{"formula": "gaseous BCl2", "case": "name: boron dichloride", "xc": "binary-encounter-Bethe (BEB) theory on Hartree-Fock orbitals with an ωB97M-V threshold", "remark": "not checked against measurements", "peak total electron-impact ionisation cross-section [Å²]": 7.86, "electron energy at the peak of the ionisation cross section [eV]": 70}
{"formula": "wurtzite ZnO", "sg": "P63mc", "case": "Cu on Zn's site next to interstitial H, charge +1, Cs symmetry, local vibrational mode: the 4th highest of 4, mostly of atoms other than the defect's H, in a phonon gap", "xc": "r²SCAN", "remark": "its lab check passed, but had no case like this", "mode frequency (harmonic) [cm⁻¹]": 342, "ω_harm (defect H → D) [cm⁻¹]": 331, "harmonic wavenumber after ¹⁶O → ¹⁸O isotopic substitution of one oxygen atom 0.97 Å from the defect's hydrogen [cm⁻¹]": 328}
{"formula": "molybdenum", "sg": "#229", "case": "in tension along [221], other stresses relaxed", "xc": "r²SCAN", "remark": "past the first instability in r2SCAN", "stored elastic energy at 22.5% elongation [meV/atom]": 418.5, "stored elastic energy at 25% elongation [meV/atom]": 491.7, "stored elastic energy at 27.5% elongation [meV/atom]": 563.5}
{"formula": "wurtzite AlN(0001) capacitor with short-circuited V(110) electrodes", "case": "8 cation planes thick, bcc V strained to fit the film, abrupt single-domain model, planes counted from the interface that the polarization points away from", "xc": "r2SCAN+rVV10", "remark": "not checked against measurements", "Fermi-level density of states of cation layer 1 [per eV per cation]": 0.014, "Fermi-level density of states of cation layer 2 [per eV per cation]": 0.00092, "Fermi-level density of states of cation layer 3 [per eV per cation]": 9.8e-05, "Fermi-level density of states of cation layer 4 [per eV per cation]": 1.5e-05, "Fermi-level density of states of cation layer 5 [per eV per cation]": 3.8e-05, "Fermi-level density of states of cation layer 6 [per eV per cation]": 0.00038}
{"formula": "a-SiBCN (8 at.% H, Si28B24N54C8H10 supercell)", "case": "reaction B-N + HF → B-F + H-N of one molecule with one B-N bond, at one 1.46 Å bond picked as typical, with the attacked B bonded to 3 N, and the leaving N to 1 B and 2 Si at angles of 81° and 83° to the bond", "xc": "PBE0-D3(BJ) on r2SCAN+rVV10 geometries", "remark": "the glass is a bond-switching model; this glass's gap and easiest reactions may be those of defects", "theoretical HOMO–LUMO gap at Γ of the initial molecule-free cell [eV]": 4.09, "theoretical HOMO–LUMO gap of the reactant-complex cell at Γ [eV]": 4.10, "theoretical HOMO–LUMO gap of the product cell at Γ [eV]": 4.46}
{"formula": "reaction Co(tmeda)Cl* → Co(tmeda)* + Cl* on Al/Co-terminated CoAl(110)", "case": "tmeda: tetramethylethylenediamine", "xc": "harmonic transition-state theory on rev-vdW-DF2", "remark": "this method missed its lab check on barriers; the program warned about an electronic state", "log10 of the forward rate constant in s⁻¹ at 200 °C": 12.3, "log10 of the forward rate constant in s⁻¹ at 300 °C": 12.4, "log10 of the forward rate constant in s⁻¹ at 400 °C": 12.5, "log₁₀(k_−1/s⁻¹), reverse step, per site with θ = 1 for each reacting adsorbate, T = 300 °C": 5.7}
{"formula": "indium(III) phosphide", "sg": "#216", "case": "Zr substituting for In at the (110) antiphase boundary, after sliding sideways from the ideal structure, charge +1", "xc": "PBEsol on r2SCAN geometries", "remark": "not checked against measurements; the reference site may not be converged", "E_seg at the site nearest the fault plane, negative for binding [eV]": 0.843, "ΔE_seg (most favorable site near the fault, negative = segregation favored) [eV]": -0.031}
{"formula": "rutile TiO2", "case": "(111) film at -0.5% biaxial strain, space group C2/m, the ideal rutile cell's axes a ≤ b, single domain at 0 K and fixed strain", "xc": "DFT-LDA", "remark": "the same calculation in r2SCAN+rVV10 missed its lab check; functionals disagree over twofold along one direction; undoped rutile TiO2 comes out much too soft", "smallest principal value of the zero-frequency dielectric tensor": 153, "intermediate principal static relative permittivity": 193, "maximum static dielectric eigenvalue ε_max": 287}
{"formula": "AlMe2Cl adsorbed on fluorinated α-Al2O3(0001), with 15.3 bridging F per nm²", "case": "coverage 0.73 per nm², intact", "xc": "r2SCAN+rVV10", "remark": "not checked against measurements; counts from the monomer, though the vapour can be largely dimers", "E_slab+ads − E_slab − E_ads,free [eV]": -0.42}
{"formula": "rhombohedral LAO", "case": "oxygen–lanthanum divacancy, charge -1", "xc": "r²SCAN", "mean Bader charge on 2 O atoms at 3.5 Å from the defect centre [e]": -1.55, "mean Bader charge on 2 O atoms at 3.6 Å from the defect centre [e]": -1.55, "Bader charge on a single La atom at 4.2 Å from the defect centre [e]": 2.14, "Bader charge on a single Al atom at 4.3 Å from the defect centre [e]": 2.52, "Bader charge on a single La atom at 6.6 Å from the defect centre [e]": 2.14}
{"formula": "reaction of Al(N(CH3)2)2* with TiI4* to form Al(N(CH3)2)2I* and TiI3* on Al-terminated Al3Ti(110)", "xc": "RPBE//rev-vdW-DF2", "remark": "this method puts whole depositions too far uphill", "reaction energy for separately adsorbed reactants and products [eV]": -0.14}
{"formula": "generalized stacking fault at half of the 1/6[11-2] displacement on (111) in a random fcc Al0.917Zn0.083 alloy", "case": "without segregation", "xc": "RPBE on r2SCAN geometries", "remark": "not checked against measurements", "generalised stacking-fault energy (GSFE) [mJ/m²]": 143}
{"formula": "gaseous SiMe3(nPr)", "case": "name: trimethyl(propyl)silane", "xc": "binary-encounter-Bethe (BEB) theory on Hartree-Fock orbitals with an ωB97M-V threshold", "remark": "not checked against measurements", "peak total electron-impact ionisation cross-section [Å²]": 20.1, "electron energy at the peak of the ionisation cross section [eV]": 72}
{"formula": "peroxide O-O dimer (self-trapped holes, defect charge +2) in amorphous In-Ga-O (3:1 In:Ga)", "case": "mean over sites at the top of the valence band", "xc": "HSE06 (relaxed in HSE06)", "remark": "a learned potential made the glass; not checked against measurements, and a related check on crystals missed", "effective Hubbard correlation energy U of the defect [eV]": -0.89}
{"formula": "TiN(111) with a full monolayer of O at the next-layer N lattice sites and 1/3 ML H bonded to O", "case": "reaction O-H* + MoO2Br2 → O-MoO2Br* + HBr, 0.93 nm² cell", "xc": "rev-vdW-DF2//r2SCAN+rVV10", "remark": "not checked against measurements; a structure isn't fully relaxed", "ΔE, separated reactants → adsorbed products [eV]": -0.23, "reaction energy including product desorption, relative to the separated reactants [eV]": -0.18, "energy cost of desorbing the volatile by-product [eV]": 0.04}
{"formula": "clean Ta(110)", "case": "ordered monolayer of the thiol C2H6S (R-SH → RS* + ½ H2, R = ethyl), 5.21 molecules per nm², 2 per cell", "xc": "rev-vdW-DF2", "remark": "this kind of calculation missed its lab check", "monolayer thickness (top atom of the uncoated surface to top atom of the molecules, excluding H) [angstrom]": 3.9}